DFT results

[HSE06 (relaxed in HSE06)] N on O's site in amorphous InGaZnO4 of low density (5.24 g/cm³), at an O site originally bonded to Ga at 1.84 Å, Ga at 1.84 Å, Zn at 2.04 Å (remark: a learned potential made the glass; not checked against measurements, and a related check on crystals missed; one site in one model): Ec − ε(+/0) = 1.08 eV, Ec − ε(0/-) = 0.52 eV, ε(+/-) − Ev = 1.75 eV, ε(+/0) − Ev = 1.46 eV, ε(0/-) − Ev = 2.03 eV
[ωB97X-D3(BJ)] the gas-phase reaction CH3C(O)OH + cyclo[NHSiH2NHSiH2] → CH3C(O)OSiH2NHSiH2NH2, second reactant: a molecular model of a silazane ring of two Si; surface modeled: silicon nitride (remark: a structure keeps a stray imaginary mode): bond distance d(Si–N) (reactant 2, reacting bond) = 1.73 Å, Si–N Mayer bond order in the second reactant (reacting bond) = 1.05, Hirshfeld charge q(Si) at the reaction centre of the second reactant = 0.42 e